{"compound": "Al₉CuMo₂", "space_group": "P312, #149", "method": "AM05", "formation energy per atom [eV per atom]": -0.17}
{"compound": "boron monophosphide", "space_group": "P6̄m2, #187", "system": "-3% uniaxial strain along [1-100]", "method": "GFN1-xTB (tight binding)", "E(ε) − E(0) [meV per atom]": 16.18, "applied uniaxial stress (σ > 0 for tension) [GPa]": -10.85}
{"compound": "HfSn3Zr4C2", "space_group": "Fmmm", "method": "r²SCAN", "remark": "without LO-TO splitting", "highest optical phonon frequency at Γ [cm-1]": 590}
{"compound": "CdCsO₄RbZr", "space_group": "I4̄, #82", "method": "PBEsol", "conduction-band effective mass [m₀]": 0.50}
{"compound": "N₆Sr", "space_group": "Fddd, #70", "method": "r²SCAN", "lowest optical phonon frequency at Γ (imaginary shown as negative) [cm-1]": 56.99}
{"compound": "BaHIS", "space_group": "P6₃mc, #186", "method": "MS0", "formation energy per atom [eV per atom]": -1.51}
{"compound": "Al4P3As", "space_group": "R3m", "system": "at 2 GPa", "method": "PET-OMAD-S+D3(BJ) (machine-learned potential)", "average volume per atom [Å3/atom]": 20.0}
{"compound": "Cs4Na4Po3Te", "space_group": "I4mm", "method": "r²SCAN", "average volume per atom [Å3/atom]": 42.7}